| crystal | symmetry | method | result |
|---|---|---|---|
| NaTl | P63/mmc | r2SCAN meta-GGA | unscreened Drude plasma frequency ħω_p 2.18 eV; lowest principal unscreened plasma frequency 0.95 eV; lowest bulk plasmon energy 9.29 eV; −ε_1/ε_2 at 633 nm 0.80; solar-weighted absorptance of an optically thick sample 36 %; daylight transmittance of a 10 nm film 30 % |
| Sr2Ca4As3F2 | I4/mmm | r2SCAN meta-GGA | unscreened Drude plasma frequency ħω_p 1.91 eV; lowest principal unscreened plasma frequency 0.37 eV; lowest bulk plasmon energy 0.87 eV; width Δ(ħω) of the transparency band above the plasmon 0.04 eV; solar-weighted absorptance of an optically thick sample 75 %; daylight transmittance of a 10 nm film 76 % |
| orthorhombic Hf6WZn5 | #65 | r2SCAN meta-GGA | unscreened Drude plasma frequency ħω_p 2.59 eV; lowest principal unscreened plasma frequency 2.10 eV; lowest bulk plasmon energy 16.73 eV; solar-weighted absorptance of an optically thick sample 47 %; daylight transmittance of a 10 nm film 19 %; spectral width of the indefinite-permittivity range 0.00 eV |
| tetragonal La6AuIn | #139 | r2SCAN meta-GGA | unscreened Drude plasma frequency ħω_p 2.95 eV; lowest principal unscreened plasma frequency 2.69 eV; lowest bulk plasmon energy 10.26 eV; −ε_1/ε_2 at 633 nm 0.53; solar-weighted absorptance of an optically thick sample 31 %; daylight transmittance of a 10 nm film 20 % |